Simulation summary

compound & space group & system & theory & result \\
\hline
LiCsSiTe$_3$ & C222$_1$, no. 20 & - & r²SCAN+rVV10 & volume 35 Å³/atom \\
MgGeO3 & R3c & - & G₀W₀@r²SCAN, with spin-orbit coupling where it matters, at 300 K & density-of-states mass of the holes by G0W0 6.08 mₑ \\
Ga$_9$Zn$_3$O$_{16}$ & P$\bar{4}$m2, no. 115 & - & r2SCAN & net moment 0.0 μB/atom \\
SnCd$_2$GeO$_6$ & R3, no. 146 & temperature: 300, bands: hse06, carriers: electrons, doping: 19 & r²SCAN's bands fitted to HSE06's (with spin-orbit coupling) & band gap of the bands used, in HSE06 with spin-orbit coupling 3.02 eV \\
Sb$_3$AsO$_6$ & P2$_1$, no. 4 & - & Meep, on r²SCAN+rVV10 with the gap of HSE06 & wire-grid extinction ratio at 193 nm 38.8 dB; wire-grid transmittance at 193 nm 25 % \\
ZnLiKSbP & P4/nmm, no. 129 & - & rev-vdW-DF2 & density 4.03 g/cm³; energy above competing phases 73 meV/atom; states at Fermi level 0.14 per eV per atom \\
MoTaHfBiS$_6$ & P6$_3$/m, no. 176 & - & PBEsol & density 7.03 g/cm³; energy above competing phases 70 meV/atom \\
Ta$_4$Cu$_2$O$_{11}$ & C2/c, no. 15 & temperature: 300 & Boltzmann equation in PET-MAD, on a structure that the potential relaxed and DFT didn't & mean lattice thermal conductivity at 300 K by the Boltzmann equation in a learned potential 1.67 W/(m K); lattice thermal conductivity in its best direction at 300 K by the Boltzmann equation in a learned potential 2.17 W/(m K); lattice thermal conductivity in its worst direction at 300 K by the Boltzmann equation in a learned potential 1.37 W/(m K); ratio of the best direction's lattice thermal conductivity to the worst's at 300 K by the Boltzmann equation in a learned potential 1.59; mean lattice thermal conductivity with one isotope of each element at 300 K by the Boltzmann equation in a learned potential 1.68 W/(m K); mean width of the phonons, as a share of their frequency, at 300 K by the Boltzmann equation in a learned potential 5.09 % \\